crystal  symmetry  case  functional  remark  result
MoAu5  P-62m  -1% biaxial strain in the (0001) plane  r2SCAN  -  cell parameter a 4.899 angstrom; unit-cell edge length c 4.917 angstrom; calculated density 17.56 g/cm3; average nearest-neighbor distance ⟨dNN⟩ 2.786 angstrom; shortest center-to-vertex distance in the Au coordination polyhedron 2.744 angstrom; longest Au–neighbour distance in the first coordination sphere 2.965 angstrom
K6Fe2O5  Cm  -0.8% uniaxial strain along [001]  PBEsol  doubtful  harmonic mean of the directional hole effective masses 7.139 mₑ
Cd2Hg2Te3S  P1  -3% uniaxial strain along [001]  PET-OMAD-S (machine-learned potential)  -  volume per atom 31.7 Å^3/atom
C6H7NO3  P21/m  -  HSE06+D3(BJ)  -  calculated minimum vertical band gap 4.552 eV
Ag5SbO4Se  P4/nmm  -  PBEsol  -  volume per atom 16.6 Å^3/atom
Na2BaBe2F8  R-3m  -  HSE06  -  calculated minimum vertical band gap 9.159 eV
Sr2YBiO2Te3  Cm  +2.4% biaxial strain in the (001) plane, other dimensions held  PBEsol  doubtful  effective mass of electrons 0.70 mₑ
V5Al4  I4/mmm  -0.5% biaxial strain in the (110) plane  r2SCAN  -  volume per atom 14.0 Å^3/atom
Ti3Ni4Ge2Si2  Immm  +2% biaxial strain in the (001) plane  WC  -  N(E) within ~0.4 eV of EF 0.568 states/eV per atom
AgNCO  Cm  -  r2SCAN+D3(BJ)  -  energy relative to the Cmcm ordering 27.01 meV atom⁻¹
LuCuO3  Pm-3m  -  SevenNet-0 (machine-learned potential)  -  K0 191 GPa
ZnAl2O4 spinel  -  +1.5% shear strain between [001] and [110]  GW (G0W0 from r2SCAN)  -  calculated Eg 6.83 eV